Calculated properties

When B2 MgAu [Pm-3m] (relaxed using the r2SCAN functional) is calculated with r2SCAN + SOC + Boltzmann transport with a constant mean free path (remark: the same calculation in r2SCAN missed its lab check), the apparent charge-carrier density from the modulus of the mean Hall constant at 295 K is 23.1 ×10²² cm⁻³ and the Hall mobility per nanometre of carrier mean free path (T = 295 K) is 0.301 cm²/Vs.
When fcc Cu(111) with one substitutional Si atom per cell in its top layer (89 Å² surface cell) is calculated with PBEsol + Boltzmann transport (remark: the same calculation in r2SCAN missed its lab check), the diffusivity of surface scattering, 1 - p (0 if perfectly specular) is 0.445, the (ρ_film − ρ0)·t/2 for a thick film with two identical surfaces is 5.14 μΩ cm nm, the σ_diff per defect is 21.6 Å² and the defect-induced increase in the resistivity-thickness product, scaled to a defect density of 1 nm⁻² is 2.50 μΩ cm nm.
We ran r2SCAN+rVV10//rev-vdW-DF2 on the reaction CHCHCCHC* + O* → CCHCCHC* + OH* on Ni(111) (remark: not checked against measurements) and found that its reaction energy for separately adsorbed reactants and products is 0.23 eV.
When an isolated pair of neutral As and I atoms (lowest electronic state found, relative to the separate atoms) is calculated with scalar-relativistic ωB97M-V (remark: not checked against measurements), the interaction energy at a separation of 0.7 Å is 857.1 eV, the interaction energy at a separation of 0.8 Å is 522.3 eV, the interaction energy at a separation of 0.9 Å is 321.8 eV, the interaction energy at a separation of 1 Å is 204.5 eV, the interaction energy at a separation of 1.1 Å is 134.1 eV and the interaction energy at a separation of 1.2 Å is 89.79 eV.
We ran collision theory for hard spheres 5 Å across on the gas-phase ligand exchange Ni(acac)2 + AlCl3 → Ni(acac)Cl + Al(acac)Cl2 (acac: acetylacetonate) (remark: not checked against measurements; no saddle was found, and the real rate may be far lower) and found that its log10 of an upper bound on the high-pressure-limit rate coefficient in cm³ molecule⁻¹ s⁻¹ at 100 °C is -9.6, its log10 of an upper bound on the high-pressure-limit rate coefficient in cm³ molecule⁻¹ s⁻¹ at 200 °C is -9.6, its log10 of an upper bound on the high-pressure-limit rate coefficient in cm³ molecule⁻¹ s⁻¹ at 300 °C is -9.5 and its log10 of an upper bound on the high-pressure-limit rate coefficient in cm³ molecule⁻¹ s⁻¹ at 400 °C is -9.5.
When the gas-phase dissociative ionization e⁻ + NiCl2(OH2) → NiCl(OH2) + Cl⁺ + 2 e⁻ is calculated with r2SCAN-D4//ωB97X-D3(BJ) (remark: not checked against measurements; the double hybrid and the other functionals disagree), the reaction threshold energy from thermochemistry at 0 K is 16.69 eV.
When a neutral iridium-site vacancy in IrSi (iridium monosilicide) [Pnma] (referenced to elemental Ir) is calculated with r2SCAN+rVV10 on rescaled r2SCAN geometries (remark: not checked against measurements), the ΔEf is 1.92 eV.
We ran PBE0-D3(BJ) on r2SCAN+rVV10 geometries on the reaction Si-O + HF → Si-F + H-O of one molecule with one Si-O bond in amorphous SiOCN (hydrogen content 11 at.%, cell composition Si40O40N18C10H14) (lowest-lying among such bonds considered) (remark: barely checked against measurements; the glass is a bond-switching model; probably about 0.2 eV too low, to judge by coupled cluster on molecules) and found that its transition state energy ETS (referenced to the free gas and pristine glass) is 0.25 eV.
When GeCl4 on the 2×1 Si(100) surface, each dimer half OH- and half H-terminated, with the OH ends all on one side of the row (adsorbed as the whole molecule, 0.85 per square nanometre) is calculated with ωB97M-V//r2SCAN+rVV10 (remark: not checked against measurements; the clean slab may have lower forms; at best metastable, as a reacted form is lower in r2SCAN+rVV10), the adsorption energy, negative when adsorption is favourable is -0.43 eV.
We ran rev-vdW-DF2 on the transition state for diffusion of O into the Ru(0001) surface (the most weakly bound atom of an adsorbed layer of 5.2 O atoms/nm² (3 per cell), with the others left on the surface, between its most stable site on the surface and that up to 2.15 Å deep) and found that its lower of the two O vibrational frequencies perpendicular to the path (host atoms fixed) is 443 cm-1 and its larger of the two oxygen normal-mode frequencies transverse to the reaction path with the host immobilized is 607 cm-1.
We ran rev-vdW-DF2//r2SCAN+rVV10 on the reaction O-H* + Al(iBu)3 → O-Al(iBu)2* + isobutane (Al(iBu)3 = triisobutylaluminium) on methylated a-SiO2 representing SiOCH, with surface densities of 2.8 nm⁻² for Si-CH3 and 1.4 nm⁻² for OH (supercell area of 1.45 nm²) (remark: r2SCAN+rVV10 missed its lab check on barriers; crowded by its periodic images; one patch of a glass that a learned potential made; the slab may have a lower form) and found that its barrier height measured from the adsorbed state is 0.27 eV.
We ran transition-state theory on ωB97M-V//PBE0-D3(BJ) on the gas-phase reaction VOCl3 + NH3 → VOCl2(NH2) + HCl (remark: not checked against measurements; the barrier from the reactants' complex may be much higher) and found that its log10 k_eff (s⁻¹) per molecule at 100 Pa co-reactant pressure and 200 °C is -5.8, its log10 k_eff (s⁻¹) per molecule at 100 Pa co-reactant pressure and 300 °C is -4.3 and its log10 k_eff (s⁻¹) per molecule at 100 Pa co-reactant pressure and 400 °C is -3.2.
We ran r2SCAN meta-GGA on an O atom (bonded to 4 In at 2.06 to 2.54 Å) in a-InGaZnO (In:Ga:Zn = 3:2:1) (quenched structure 2, no defects) (remark: such values missed their lab check; a learned potential made the glass) and found that its nuclear quadrupole coupling constant C_Q of ¹⁷O is 2.51 MHz and its ηQ is 0.57.
We ran B2GP-PLYP-D3(BJ)//ωB97X-D3(BJ) on gaseous Rh(OH)3 (name: trihydroxorhodium) and found that its ΔE(singlet → triplet) excluding zero-point energy is 0.60 eV.
We ran harmonic transition-state theory on rev-vdW-DF2 on the surface reaction SiF2CH3(a) → CH3(a) + SiF2(a) on Si-terminated MnP-structured RhSi(011) (axes b < a < c) (remark: this method missed its lab check on barriers) and found that its log10 of the rate constant of the forward reaction in s⁻¹ at 200 °C is 6.2, its log10 of the rate constant of the forward reaction in s⁻¹ at 300 °C is 7.3, its log10 of the rate constant of the forward reaction in s⁻¹ at 400 °C is 8.1 and its base-10 logarithm of the per-site reverse rate constant in s⁻¹ at 300 °C and unit coverages is 2.9.
When vacancy-mediated migration of ruthenium in TiSi2 (titanium disilicide) [Fddd] (occupying the Ti lattice site, associated with a missing Ti atom, lattice constants in the order c > b > a) is calculated with PBEsol on r2SCAN geometries (remark: the same calculation in r2SCAN missed its lab check; an upper bound), the diffusion activation energy at constant vacancy concentration is 3.90 eV.
When [Te(C6H5O7)(OH)4]- in aqueous media (octahedral, singlet, ligand bound by 1 alcohol O and 1 carboxyl O, protonated at carboxyl O; ligand, in any protonation state: citrate) is calculated with ωB97M-V/SMD//B3LYP-D4 with 12 explicit outer waters, the net IAO charge on the outer-sphere waters is -0.09 e.
We ran HSE06 on r2SCAN geometries on a Zn atom (neighbours O at 1.95, 2.11, 2.15, 2.26 and 2.38 Å; H at 1.76 Å; nearest metal Ga at 3.08 Å; 1.76 Å from the defect) at interstitial H (charge 0; as H on metal; nearest metals Zn at 1.8 Å, Ga at 2.6 Å, Ga at 2.7 Å, Ga at 2.9 Å and Zn at 3.1 Å) in a-InGaZnO (In:Ga:Zn = 2:3:1) (remark: a learned potential made the glass; this form is never the stable one in HSE06) and found that its atomic s spin population ρs in the PAW sphere is 0.010 electrons, its p-projected spin density integrated over the atomic PAW sphere is 0.021 electrons and its spin-up minus spin-down d occupation in the atom's PAW sphere is 0.037 electrons.
We ran ωB97M-V/SMD//B3LYP-D4 on the first transition state in the aqueous cleavage of the Si-C bond of Si(OH)3-CH2NH2 (a cluster model of a low-k film, as made or after a plasma) by acid hydrolysis with H3O⁺ (3 further explicit waters, etchant at 1 mol/L, associative path; at this point: Si-O forms) and found that its Wiberg index of the scissile Si–C bond to the leaving group is 0.74, its q_IAO(central Si) is 1.80 e, its charge of the departing C atom in the intrinsic atomic orbital basis is -0.57 e and its Wiberg bond index of the forming Si–O bond is 0.21.
When a free-standing [100] nanowire (d = 0.99 nm) of NbP (niobium phosphide) [I4_1md] (Nb8P8 per period, 16 atoms in total) is calculated with PBEsol on rescaled r2SCAN geometries, the maximum atomic magnetic moment is 0.40 Bohr magnetons, the minimum atomic magnetic moment m_min (negative when opposite to the largest moment) is -0.04 Bohr magnetons and the sum of local magnetic moments per 16-atom cell is 0.47 Bohr magnetons.
We ran PBE0-D3(BJ)//ωB97X-D3(BJ) on the gas-phase electron–OF2 collision process yielding the OF⁺ fragment ion, a neutral F atom and 2 free electrons (remark: not checked against measurements) and found that its reaction threshold energy from thermochemistry at 0 K is 14.16 eV.
We ran scalar-relativistic r2SCAN on an isolated pair of neutral Ru and Ir atoms (lowest electronic state found, the interaction energy over the bare nuclei's repulsion) (remark: not checked against measurements) and found that its screening function φ(0.4 Å) is 0.0629, its screening function φ(0.45 Å) is 0.0491, its screening function φ(0.5 Å) is 0.0386, its screening function φ(0.6 Å) is 0.0251, its screening function φ(0.7 Å) is 0.0168 and its screening function φ(0.8 Å) is 0.0112.
When the mean line of the regular Al atoms inside the amorphous Al2O3 in a stack of amorphous Al2O3 layer on the SnO(001) substrate is calculated with PBEsol on HSE06+D3(BJ) geometries (remark: one small model of the interface; the frozen core made Al's shifts 12% off in test molecules), the 1σ site-to-site variation in initial-state ΔBE(Al 2p) is 0.32 eV.
We ran DD-PBE0 on H interstitial defect in amorphous InGaZnO4, cooling rate = 270 K/ps (168-atom supercell, sample 8) (remark: a learned potential made the glass; the activation energy is too high, to judge by measurements; the highest saddle's energy is only estimated) and found that its effective long-range hopping barrier with the deepest site as energy zero, charge +1 is 1.25 eV.